Simulation summary

PW91 gives the O_F defect in ZnZrF6 (zinc hexafluorozirconate) (space group No. 225) (dopant: O, 16.7%) a net spin magnetization integrated over the cell of 1 μB and a maximum atom-resolved spin moment of 0.692 μB. SCAN predicts that the Hg_B defect in kotoite-type Mg3B2O6 (dopant: Hg, 25%) has a net spin magnetization integrated over the cell of 1 μB and a maximum atom-resolved spin moment of 0.333 μB. PBE+D3 predicts that a neutral As vacancy (site 2 of 2) in Al5P2As3 (space group Imm2) (30-atom cell) (remark: doubtful: the moment doesn't fit the electron count, so bands are partly filled on this k-mesh) has a net spin magnetization integrated over the cell of 0.894 μB and a maximum atom-resolved spin moment of 0.046 μB. HSE gives the Sb_W defect in ordered W0.5Mo0.5Se2 (space group No. 187) (doped at 1 in 4, biaxially strained by +2.4% in the (0001) plane) a net spin magnetization integrated over the cell of 1 μB and a maximum atom-resolved spin moment of 0.311 μB. DFT-LDA predicts that the V_Mg[0] defect in magnesium aluminate spinel (28-site supercell) has a net spin magnetization integrated over the cell of 2 μB and a maximum atom-resolved spin moment of 0.365 μB. DFT-LDA predicts that a neutral Ga vacancy (site 3 of 4) in Ga4Se3S (space group P3m1) (32-atom cell) (remark: doubtful) has a net spin magnetization integrated over the cell of 0.009 μB and a maximum atom-resolved spin moment of 0.001 μB. rVV10 predicts that the W_i[0] defect in ordered W0.25Mo0.75S2 (space group No. 187) (48-site supercell) (remark: doubtful: the moment doesn't fit the electron count, so bands are partly filled on this k-mesh) has a net spin magnetization integrated over the cell of 1.5 μB and a maximum atom-resolved spin moment of 0.875 μB. GGA-PBE predicts that a neutral H vacancy in NaH6Al3Se2O14 (space group R-3m) (26-atom cell) has a net spin magnetization integrated over the cell of 1 μB and a maximum atom-resolved spin moment of 0.433 μB. rSCAN predicts that the N_O defect (6-fold site) in Hf1 O6 Sr2 Ti1 (space group No. 87) (dopant: N, 16.7%) has a net spin magnetization integrated over the cell of 1 μB and a maximum atom-resolved spin moment of 0.288 μB. r²SCAN predicts that the Ga_Ti defect (site 1 of 2) in N8 Si1 Ti5 (space group No. 82) (1 out of 10) has a net spin magnetization integrated over the cell of 0.983 μB and a maximum atom-resolved spin moment of 0.069 μB. r²SCAN+rVV10 predicts that a neutral Sn interstitial in TiSnSe4 (space group P3m1) (24-atom cell) (remark: doubtful) has a net spin magnetization integrated over the cell of 0.336 μB and a maximum atom-resolved spin moment of 0.268 μB. r²SCAN+D3(BJ) gives a neutral Ge vacancy in HfGeO4 (space group I41/a) (24-atom cell) a net spin magnetization integrated over the cell of 4 μB and a maximum atom-resolved spin moment of 0.729 μB. GGA-PBE predicts that a neutral Cr-on-Si antisite in a sheet of CrSiTe3 (30-atom cell) has a net spin magnetization integrated over the cell of 20 μB and a maximum atom-resolved spin moment of 3.146 μB. GGA-PBEsol predicts that a neutral Bi vacancy in rhombohedral BiFeO3 (space group R3c) (30-atom cell) has a net spin magnetization integrated over the cell of 1 μB and a maximum atom-resolved spin moment of 3.660 μB. GGA-PBE predicts that the V_Si[0] defect (site 2 of 2) in ordered Sn0.125Si0.375Ge0.5 (space group No. 25) (32-site supercell) (remark: doubtful) has a net spin magnetization integrated over the cell of 0.241 μB and a maximum atom-resolved spin moment of 0.019 μB. GGA-PBEsol predicts that the V_N[0] defect (site 6 of 8) in Ge1 N8 Si2 Sn3 (space group No. 6) (28-site supercell) (remark: doubtful) has a net spin magnetization integrated over the cell of 0.116 μB and a maximum atom-resolved spin moment of 0.024 μB.